crystal, symmetry, system, functional, remark, result
Au2SnBi, "P3m1, No. 156", on the lattice of Cu2SnBi, r2SCAN, -, mean density of states in a window of roughly ±0.4 eV centred on EF 0.326 states/eV per atom
TiSeO, "P31, No. 144", -, PBEsol, -, calculated lowest direct band-gap energy E_dir 1.383 eV
V5Se2, "I4/mmm, No. 139", on the lattice of Nb5Se2, r2SCAN+D3(BJ), -, mean density of states in a window of roughly ±0.2 eV centred on EF 1.115 states/eV per atom
TiTaMn4, P-3m1, -, MVS, doubtful, calculated band gap 0.00 eV
C8O4Se2, "Pca21, No. 29", on the lattice of C8O4S2, mBJ, -, CBM effective mass 3.18 m₀
Fe6Co2MnNi, "P4mm, No. 99", -, PBEsol+DMFT, -, largest paramagnetic-state d-shell local moment at long times 2.259 μB; maximum equal-time d-shell moment 2.589 μB
CoNi5Si3, I-4m2, -, r2SCAN, -, mean density of states in a window of roughly ±0.2 eV centred on EF 0.399 states/eV per atom; Hill shear modulus 69.33 GPa; isotropic Young's modulus in the Voigt–Reuss–Hill (VRH) scheme 185.4 GPa; elastic stiffness constant C11 295.6 GPa; elastic stiffness constant C12 136.4 GPa; elastic stiffness constant C13 137.4 GPa
LaMn2SiN, "Cmcm, No. 63", -, r2SCAN, doubtful: the gap is so narrow that the bands may be crossed or inverted, calculated lowest direct band-gap energy E_dir 0.224 eV